According to HSE06, Zn on Sn's site next to interstitial H in rutile SnO2 in P42/mnm (charge 0, spin 1/2, about C1 symmetry, nucleus: Sn with 6 O at 2.05 to 2.08 Å, 4.85 Å from the atom with the most spin) (remark: the isotropic part lacks core polarization) has a principal ¹¹⁹Sn hyperfine value (smallest in size) of 10.2 MHz, a principal ¹¹⁹Sn hyperfine value (middle in size) of 13.3 MHz and a principal ¹¹⁹Sn hyperfine value (largest in size) of 13.4 MHz.
At the PBEsol on r2SCAN geometries level, one impact of a neutral 25 eV F atom on monolayer hexagonal BN (h-BN), freestanding (incident along the normal, aimed at a point 0.1 Å from the highest B atom, on a line that passes 0.10 Å from B at the top and 1.38 Å from N at the top, slab at 0 K, at the moment of the greatest force on the projectile) (remark: not checked against measurements; one trajectory, not a mean) shows a potential energy (relative to the slab at rest and the projectile far away) of 13.35 eV.